Within harmonic transition-state theory on r²SCAN+rVV10//rev-vdW-DF2, ring opening of adsorbed cyclo[C(CH2CH3)(O)CHCHCHCH] to CH3CH2C(O)CHCHCHCH* on Co(0001) (remark: the same calculation in rev-vdW-DF2 missed its lab check on barriers) is found to have a base-10 logarithm of the forward reaction rate constant in s⁻¹ at 200 °C of 6.4, a base-10 logarithm of the forward reaction rate constant in s⁻¹ at 300 °C of 7.5, a base-10 logarithm of the forward reaction rate constant in s⁻¹ at 400 °C of 8.3 and a log10 of the reverse rate coefficient in s⁻¹ at 300 °C of 9.1. A Cl atom (bonded to Si; one of 2 alike) of intact adsorbed SiCl2 on bare Si(100), with buckled dimers (p(2×2)) (coverage 0.85 per nm²) was studied in PBEsol ΔSCF on r²SCAN+rVV10 geometries (remark: not checked against measurements; at best metastable, as a reacted form is lower), where its Cl 2p3/2 core-electron binding energy shift (ΔCEBE) relative to Cl bound to Si in an isolated SiCl2 molecule equals -1.81 eV. The reaction Si-O + H2O → Si-OH + H-O of one molecule with one Si-O bond in amorphous ZrSiO4 (at one 1.62 Å bond picked for a low product, with the attacked Si bonded to 4 O, and the leaving O to 1 Si and 2 Zr at angles of 90° and 171° to the bond) was studied in transition-state theory on r²SCAN+rVV10 (remark: not checked against measurements; a learned potential made the glass; other bonds change too; the search is unsure in glasses with a metal; the attacked bond doesn't fully break; a higher saddle may lie on the way; no tunnelling or back reaction), where its lg r at 400 °C (reaction frequency r per bond in s⁻¹, gas uptake equilibrated at 1 bar) equals 3.0 and its lg r at 900 °C (reaction frequency r per bond in s⁻¹, gas uptake equilibrated at 1 bar) equals 3.9. Within ωB97M-V//ωB97X-D3(BJ), gaseous Ru(acac)(cod) (name: (acetylacetonato)(1,5-cyclooctadiene)ruthenium) is found to have a Ru 4d contribution to the hole orbital after ionisation without geometry relaxation of 88 %, an O 2p contribution to the hole orbital after ionisation without geometry relaxation of 4 % and a root-mean-square radius of the orbital emptied on vertical ionisation of 1.3 Å. the gas-phase ion-pair formation e⁻ + MoMe3 → MoMe2⁺ + CH3⁻ + e⁻ was studied in CCSD(T)//ωB97X-D3(BJ) (remark: not checked against measurements), where its thermochemical threshold at 0 K equals 9.92 eV. Al on Si's site next to a vacancy of N in beta-Si3N4 [P63/m] (charge +1, spin 1/2, on the N site with 3 Si at a mean 1.73 Å, about Cs symmetry, nucleus: Si with 4 N at 1.72 to 1.76 Å, 2.97 Å from the atom with the most spin, mean of 2 alike) was studied in PBEsol on HSE06 geometries (remark: this charge is never the stable one; the isotropic part lacks core polarization), where its ²⁹Si isotropic hyperfine coupling constant equals -8.05 MHz and its ²⁹Si dipolar hyperfine coupling T (A∥ = a_iso + 2T) equals -0.40 MHz. wurtzite Al0.67Sc0.33N with Zn on 4.17% of the cation sites and Ti on 4.17% of the cation sites (stress-free, one quasi-random Al28Sc16Ti2Zn2N48 cell) was studied in r²SCAN+rVV10, where its mean in-plane Born effective charge of Zn (plane normal to c) equals 1.78 e, its mean transverse (Born) effective charge Z*_T of Zn for displacement and polarization along c equals 1.95 e, its mean in-plane Born effective charge of N (plane normal to c) equals -2.78 e and its mean transverse (Born) effective charge Z*_T of N for displacement and polarization along c equals -2.98 e. the homogeneous gas-phase protolytic reaction between SiHCl3 and (CH3)3CNH2 producing SiCl3NHC(CH3)3 and H2 was studied in PBE0-D3(BJ)//ωB97X-D3(BJ) (remark: the same calculation in ωB97M-V missed its lab check on activation energies), where its ΔH‡ (298 K, singlet path, vs. separated reactants) equals 124.1 kJ mol⁻¹. Within r²SCAN-D4//ωB97X-D3(BJ), the gas-phase dissociative electron attachment e⁻ + Hf(MeCp)2(OMe) → Hf(MeCp)(OMe) + MeCp⁻ (remark: not checked against measurements) is found to have a thermochemical threshold at 0 K of 2.83 eV. As substituting for one Al atom at a depth of 5.3 Å in Al-terminated Al3Ta(110) was studied in RPBE on rescaled rev-vdW-DF2 geometries (remark: the same calculation in rev-vdW-DF2 missed its lab check on pure metals), where its substitution energy of As for Al (As referenced to gas-phase AsH3 minus 3/2 H2, Al to solid Al) equals 0.62 eV. Within HSE06 on r²SCAN geometries, an O atom (bonded to 2 In and 2 Ga; 3.44 Å from the defect) at an O vacancy holding one H (charge -1; as H on metal; the missing O was bonded to 2 In and 1 Ga; nearest metals In at 1.4 Å, In at 1.9 Å, Ga at 2.2 Å, In at 3.4 Å and In at 3.4 Å) in amorphous indium gallium oxide with an atomic In:Ga ratio of 2:1 (remark: such values missed their lab check; a learned potential made the glass; metals trap two of the electrons, and in HSE06 such forms are almost never as stable as charge +1) is found to have a ¹⁷O C_Q of 1.57 MHz. the W cluster of 3 atoms on the hydroxylated α-Al2O3(0001) surface, with 15.3 bridging OH per nm² (lowest-energy isomer identified, without surface reaction) was studied in DFT-PBEsol (remark: the same calculation in r2SCAN+rVV10 missed its lab check; rests on an intact structure that is metastable against reacting with the surface), where its E_b = [n E_adatom/slab − E_cluster/slab − (n − 1) E_slab]/n equals 3.32 eV, its energy per atom above the bulk-metal reference equals 4.71 eV and its E_b/n relative to isolated gas-phase atoms (positive = bound) equals 4.44 eV. The reaction Hf(OCH3)* + 3 F* → Hf vacancy + HfF3(OCH3)(g) at a top Hf atom (originally bonded to 5 F and 1 O) on amorphous HfO2 with 6.7 F per nm² (1.19 nm² cell) was studied in r²SCAN+rVV10 (remark: not checked against measurements; one patch of a glass that a learned potential made; the surface is metastable, as it has a lower form), where its energy change on desorption of the etch product equals 4.64 eV. Within scalar-relativistic PBE0, an isolated pair of neutral Ge and Zr atoms (lowest electronic state found, head-on collision, by centre-of-mass energy) (remark: not checked against measurements) is found to have a minimum approach distance at an energy of 1000 eV of 0.615 Å and a minimum approach distance at an energy of 3000 eV of 0.4353 Å. Within LDA on r²SCAN+rVV10 geometries, w-BN with a 180° domain wall on (10-10) (IDB* zigzag inversion domain boundary, -4% biaxial strain perpendicular to the c axis) (remark: not checked against measurements; the path didn't fully converge) is found to have a DW migration barrier (whole wall, one step) of 1869.0 mJ/m². Within PBEsol + Kubo-Greenwood, chemical (antisite) disorder in tetragonal MoSi2 [I4/mmm] (long-range order parameter S = 0.50, with 1 fully ordered and 0 fully disordered, static lattice, directionally averaged) (remark: not checked against measurements; the true value may be far higher, owing to localization; the host has few or slow carriers, so it may be off severalfold; run without spin, though such a defect may be magnetic; the lattice partly rebuilt itself on relaxing; a cell changed shape, which a film might not allow) is found to have a residual electrical resistivity of 283 μΩ-cm. Within TASK, missing N atom near the interface of an Al2O3 film on Al0.25Ga0.75N(0001) (in Al0.25Ga0.75N, 1.5 Å from interface 1 on its Ga face (0001) facing Al2O3, bonded to 1 Al and 3 Ga) (remark: one site in one model; shallow levels aren't counted; the defect moves or rebonds away from this site) is found to have a most stable defect charge state with the Fermi energy at the valence-band maximum of Al0.25Ga0.75N of 3 e and a stable charge state at the CBM of Al0.25Ga0.75N of -1 e. Within LDA on r²SCAN+rVV10 geometries, a free-standing (010) film of 2 cation layers cut from polar orthorhombic (Pca21) ZrO2 (polar axis c, bare) (remark: not checked against measurements; the film left that phase as it relaxed, and what it became depends on the search) is found to have a slab energy in excess of the bulk crystal divided by the total area of both surfaces of 1.545 J m⁻², an energy with respect to the bulk monoclinic (P21/c) phase of 1333.1 meV per cation and an absolute vacuum-level difference between the two surfaces of 0.00 eV. Within B2GP-PLYP-D3(BJ)//ωB97X-D3(BJ), gaseous Ni(OAc)⁺ (triplet, cation of: (acetato)nickel) (remark: the singlet is spin-contaminated, so the true gap may differ much) is found to have a singlet–triplet splitting ΔE_ST (singlet minus triplet, no ZPE) of 0.41 eV. the gas-phase protolysis ScBr3 + HCOOH → Sc(HCOO)Br2 + HBr was studied in transition-state theory with Eckart tunneling on CCSD(T)//ωB97X-D3(BJ) (remark: the same calculation in ωB97M-V missed its lab check on rates; in ωB97M-V at 300 °C it's limited by collisions, so only an upper bound; overstated, as the saddle lies below the reactants; its basis overbinds saddles with such heavy atoms, so the barrier is probably too low), where its log10 of the high-pressure-limit rate constant (cm³ molecule⁻¹ s⁻¹) at 100 °C equals -9.5, its log10 of the high-pressure-limit rate constant (cm³ molecule⁻¹ s⁻¹) at 200 °C equals -9.4, its log10 of the high-pressure-limit rate constant (cm³ molecule⁻¹ s⁻¹) at 300 °C equals -9.4 and its log10 of the high-pressure-limit rate constant (cm³ molecule⁻¹ s⁻¹) at 400 °C equals -9.5. Within rev-vdW-DF2//r²SCAN+rVV10, the reaction Ru(acac)2(CO)2 → Ru(acac)2(CO)* + CO (Ru(acac)2(CO)2 = bis(acetylacetonato)dicarbonylruthenium) at a full inhibitor layer of (dimethylamino)trimethylsilane (bound by SiMe3(NMe2) + H* → SiC3H9* + C2H7N; 2.8 per nm²) on amorphous SiO2 with 4.1×10¹⁴ OH/cm² (surface cell area 1.45 nm²) (remark: not checked against measurements; a higher saddle may lie on the way; from a constrained structure, not a true saddle; one patch of a glass that a learned potential made; the slab has a lower form) is found to have a transition-state level, with the zero of energy at the separated reactants of 2.64 eV, an E_a from the adsorbed state of 3.38 eV and a shift of the transition-state energy by the inhibitor, inhibited less uninhibited surface, each at its best site of 1.73 eV. Within transition-state theory on r²SCAN+rVV10, one Ar atom in F-doped silicon oxide (SiOF) with 7 at.% F (amorphous Si36F8O68 model) (bottleneck of one cell, ring = 8 Si + 8 O, d(bottleneck center–nearest atom) = 2.44 Å in the unperturbed host, guest–host d_min = 2.76 Å for Ar···O) (remark: not checked against measurements; the glass is a bond-switching model; may hold only below about 10^5 Pa; uncertain by an order of magnitude or more; a real film may be far more permeable) is found to have a log10(P in mol/m/s/Pa) for the given cell, dilute-gas regime, 25 °C of -21.9. the reaction SiCl3N(C(CH3)(NCH3))(CH3)* → SiCl2N(C(CH3)(NCH3))(CH3)* + Cl* on Si-terminated NiSi2(111) was studied in harmonic transition-state theory on optB88-vdW//rev-vdW-DF2 (remark: the same calculation in rev-vdW-DF2 missed its lab check on barriers; the saddle is mainly another motion than the bond's breaking), where its common logarithm of the rate constant of the back reaction in s⁻¹ per site, at 300 °C and unit coverages equals -0.8 and its log10 of the fraction of gas-phase collisions with the surface that lead to reaction at 300 °C equals -3.5. Within LAK + defect scattering theory, a niobium atom occupying a silicon lattice site (NbSi) in cubic CoSi2 [Fm-3m] (remark: not checked against measurements) is found to have a residual resistivity increase per at.% of defects, dilute limit of 11.9 μΩ cm per at.%. α-PbO2-type TiO2 with 2 Pb for Ti and 2 O vacancies in 8 formula units (lowest arrangement found, stress-free, space group P1) was studied in r²SCAN+rVV10 (remark: not checked against measurements; the α-PbO2-type cell is probably only metastable; the α-PbO2-type cell is partly reconstructed; the α-PbO2-type cell's phonons weren't tested), where its min(a, b, c) equals 4.847 Å, its middle value of the three lattice constants equals 5.127 Å, its max(a, b, c) equals 5.491 Å, its V_cell/Z equals 33.89 Å3 and its maximum displacement from an ideal lattice site equals 0.97 Å. Within HSE06 ΔSCF on HSE06+D3(BJ) geometries, a W atom (bonded to 6 S at 2.39 to 2.40 Å; 3.1 Å into the monolayer WS2 from the interface) in a stack of non-crystalline HfO2 on top of a single WS2 monolayer (remark: atoms' shifts narrowly missed their lab check; one small model of the interface) is found to have a core-level W 4f binding-energy shift (relative to the mean line inside the monolayer WS2) of 0.00 eV. Within binary-encounter-Bethe (BEB) theory on Hartree-Fock orbitals with an ωB97M-V threshold, gaseous SOF (name: fluorooxosulfur) (remark: not checked against measurements) is found to have an ionization rate constant K_iz for Maxwellian electrons at T_e = 2 eV of 5.8e-17 m³/s, an ionization rate constant K_iz for Maxwellian electrons at T_e = 3 eV of 5.1e-16 m³/s, an ionization rate constant K_iz for Maxwellian electrons at T_e = 5 eV of 3.9e-15 m³/s and an ionization rate constant K_iz for Maxwellian electrons at T_e = 10 eV of 2.4e-14 m³/s. the gas-phase dissociation TiCpBr → TiBr + Cp was studied in ωB97M-V//ωB97X-D3(BJ) (remark: not checked against measurements), where its bond dissociation energy (BDE) at 0 K equals 4.63 eV. Within r²SCAN ΔSCF on r²SCAN+rVV10 geometries, an N atom (bonded to H and 2 C, and to Mo of the surface) of intact adsorbed pyrrole on bare Mo(110) slab (θ = 0.89 nm⁻²) (remark: its lab check passed, but had no case like this) is found to have a binding energy of the N 1s photoemission line (zero at the Fermi level, calibrated using one measured line) of 399.78 eV. Within a mean-field microkinetic model on RPBE//rev-vdW-DF2 (worse than guessing on published processes), Ru growth on Ru(10-15) by thermal ALD, half-cycle A: RuO4, half-cycle B: H2 (doses: 10 Pa for 2 s then 100 Pa for 10 s, with 5 s purges) (remark: this model missed its lab check; every site acts as a step edge in the model; etching; that may be false, as this functional puts deposition too far uphill; etching may be this functional's error) is found to have a net Ru deposition per ALD cycle at 300 °C of -0.18 atoms/nm² and a net Ru deposition per ALD cycle at 400 °C of -55 atoms/nm². oxygen vacancy near the a-SiO2/a-InGaZnO4 interface (3.1 Å into the amorphous InGaZnO4 from interface 2, total charge 0, reaction: the O vacancy + H2 → 2 H on its cations) was studied in r²SCAN+rVV10 + transition-state theory with a kT/h prefactor (remark: one path at one site in one model; an end point may not be fully relaxed; more than one step, with one saddle converged; the path dips below its end; not checked against measurements), where its log10(k_rev/s⁻¹) with zero-point energy correction at 125 °C equals -0.5 and its log10(k_rev/s⁻¹) with zero-point energy correction at 400 °C equals 5.2. Within RPBE on r²SCAN geometries, an indium atom occupying a scandium lattice site (InSc) in cubic Al3Sc [Pm-3m] (chemical-potential range limited by precipitation of the pure elements or by vacancies forming spontaneously, without other compounds as competing phases) (remark: not checked against measurements) is found to have a solution energy of In under Al-rich conditions, relative to bulk In of 1.60 eV and a solution energy of In under Sc-rich conditions, relative to bulk In of 3.35 eV.